{"formula": "AuIn₃", "sg": "Pm3̄n", "xc": "PET-OMat-S (machine-learned potential)", "formation energy [eV/atom]": -0.04}
{"formula": "tetragonal SrHfO₃", "xc": "SevenNet-0+D3(BJ) (machine-learned potential)", "formation energy [eV/atom]": -3.52, "experimental value": "SrHfO3 (monoclinic): formation enthalpy -3.787 eV/atom"}
{"formula": "WZrSe₄", "sg": "P3m1", "xc": "r2SCAN+rVV10", "formation energy [eV/atom]": -0.87}
{"formula": "MoMnB₈", "sg": "P2/m", "xc": "GGA-PBE", "formation energy [eV/atom]": -0.21}
{"formula": "LiNi₃Cu₃Ge", "sg": "Amm2", "xc": "GGA-PBEsol", "formation energy [eV/atom]": -0.10}
{"formula": "Ga2ZrWO8", "sg": "Amm2", "xc": "r²SCAN", "remark": "doubtful: it includes the strain energy of another functional's geometry", "formation energy [eV/atom]": -2.28}
{"formula": "CdZnSeTe", "sg": "I4̄m2", "xc": "SevenNet-0 (machine-learned potential)", "formation energy [eV/atom]": -0.56}
{"formula": "ScBa2BiO6", "sg": "P4/mmm", "case": "P4/mmm order with 67% unlike pairs", "xc": "r²SCAN", "formation energy [eV/atom]": -2.68}
{"formula": "MgSnTe₂", "sg": "P4/mmm", "xc": "r2SCAN+rVV10", "formation energy [eV/atom]": -0.60}
{"formula": "NbSiC₂", "sg": "P3m1", "xc": "PET-OMat-S (machine-learned potential)", "formation energy [eV/atom]": 0.03}
{"formula": "PdNi₃Si₄", "sg": "Pm", "xc": "GGA-PBEsol", "remark": "doubtful: it includes the strain energy of another functional's geometry", "formation energy [eV/atom]": -0.56}
{"formula": "WP", "sg": "P6₃mc", "xc": "r²SCAN", "formation energy [eV/atom]": 0.17}
{"formula": "Ta₄Nb₂N₃", "sg": "Cm", "xc": "GGA-PBE", "remark": "doubtful: it includes the strain energy of another functional's geometry", "formation energy [eV/atom]": -0.94}
{"formula": "GeSiC₂", "sg": "R3m", "xc": "GGA-PBEsol", "formation energy [eV/atom]": 0.30}
{"formula": "In₄AlSb₅", "sg": "R3m", "xc": "GGA-PBEsol", "formation energy [eV/atom]": -0.07}
{"formula": "A15 Ta3Ge", "sg": "Pm-3n", "xc": "rev-vdW-DF2", "remark": "doubtful: it includes the strain energy of another functional's geometry", "formation energy [eV/atom]": -0.14}
{"formula": "Sc₃InN₄", "sg": "C2/m", "case": "C2/m ordered phase, 46% dissimilar pairs", "xc": "r²SCAN", "formation energy [eV/atom]": -1.60}
{"formula": "CoPt₂NiSi₄", "sg": "Pm", "xc": "LDA", "remark": "doubtful: it includes the strain energy of another functional's geometry", "formation energy [eV/atom]": -0.69}
{"formula": "TaBGe₂", "sg": "R3m", "xc": "revTPSS", "remark": "doubtful: it includes the strain energy of another functional's geometry", "formation energy [eV/atom]": 0.51}
{"formula": "ZrNbC₂", "sg": "P4/mmm", "xc": "GGA-PBEsol", "formation energy [eV/atom]": -0.82}
{"formula": "Mo₂S₂SeTe", "sg": "Pm", "xc": "PBE+D3(BJ)", "formation energy [eV/atom]": -0.72}
{"formula": "LaAgCu", "sg": "P-6m2", "xc": "LDA", "remark": "doubtful: it includes the strain energy of another functional's geometry", "formation energy [eV/atom]": -0.15}
{"formula": "PtNiGeSi", "sg": "Pm", "xc": "AM05", "remark": "doubtful: it includes the strain energy of another functional's geometry", "formation energy [eV/atom]": -0.56}
{"formula": "KLaSn₂O₆", "sg": "P4/mmm", "xc": "LDA", "formation energy [eV/atom]": -2.52}